BEEF-vdW on rev-vdW-DF2 geometries gives an ordered monolayer of the phosphonic acid C10H6F17O3P (R-PO(OH)2 → RPO3H* + ½ H2, R = 1H,1H,2H,2H-perfluorodecyl) on pristine Cu(100) (surface density 2.63 molecules per nm², 1 in each cell) (remark: this kind of calculation missed its lab check; such changes were mostly too negative) a coating-induced work function change of 0.42 eV.